DFT results

A W-on-Rh substitution (W_Rh) in L12 Rh3Ta (space group Pm-3m) (1/24 substitution) was studied in r²SCAN+SOC, where its substitution energy E_sub equals 1.3 eV.
Within r²SCAN+rVV10, Mo substituting for Si in Bi4Si3O12 (space group I-43d) (1 in 6) is found to have a substitution energy E_sub of 5.2 eV.
An Au-on-Cu substitution (Au_Cu) in cubic CuCoIrSi (space group F-43m) (1/8 substitution) was studied in DFT-HSE06, where its substitution energy E_sub equals 2.2 eV.
A Zr-on-Ta substitution (Zr_Ta) in tetragonal TaLiNa2S4 (space group P-42m) (1/4 substitution) was studied in DFT-HSE06, where its substitution energy E_sub equals 1.3 eV.
A Nb-on-W substitution (Nb_W) in monoclinic WP2 (1/12 substitution) was studied in PET-OMAD-S (machine-learned potential), where its substitution energy E_sub equals -0.9 eV.
Within DFT-r2SCAN, a Mo-on-Mn substitution (Mo_Mn) in hexagonal CoMn3 (space group P63/mmc) (1/18 substitution) is found to have a substitution energy E_sub of 0.3 eV.
Within MS-B86bl, Ga substituting for Si in Zn2SnSiN4 (space group Pmn21) (1 in 4) (remark: doubtful: it includes the strain energy of another functional's geometry) is found to have a substitution energy E_sub of 3.6 eV.
Within DFT-HSE06, an In-on-Tl substitution (In_Tl) in CrVO4-type TlPO4 (1/6 substitution) (remark: doubtful: it includes the strain energy of another functional's geometry) is found to have a substitution energy E_sub of -2.8 eV.
Within r²SCAN+SOC, a Sr-on-Ba substitution (Sr_Ba) in orthorhombic AuPtBaAs2 (space group Cmme) (1/6 substitution) (remark: doubtful: it includes the strain energy of another functional's geometry) is found to have a substitution energy E_sub of 0.2 eV.
Within DFT-r2SCAN, a Br-on-C substitution (Br_C) in MAX-phase GaV2C (1/8 substitution) is found to have a substitution energy E_sub of 5.7 eV.
A Bi-on-Se substitution (Bi_Se) in rock-salt MgSe (1/27 substitution) was studied in r²SCAN+D3(BJ), where its substitution energy E_sub equals 4.3 eV.
Within DFT-HSE06, Pd substituting for Au in Au2In (space group I4/mmm) (1 in 18) is found to have a substitution energy E_sub of -0.8 eV.